DFT results

| Formula | Space group | System | Theory | Remark | Result |
|---|---|---|---|---|---|
| cubic AlAs | - | -1.5% [110] uniaxial strain | GFN1-xTB (tight binding) | - | E_strain 1.208 meV atom⁻¹; longitudinal stress in uniaxial tension (+) or compression (−) -1.220 GPa |
| orthorhombic AgRu5W2 | Amm2, no. 38 | - | HSE06 | doubtful: it includes the strain energy of another functional's geometry | formation enthalpy 0.14 eV/atom |